When AgCuInGaTe4(100) surface in I-4, No. 82 is calculated with r2SCAN+rVV10, the specific surface energy is 0.71 J m-2.
We ran HSE on Ca4Bi2O9 in P-3c1, No. 165 and found that its volume is 14.4 Å3/atom.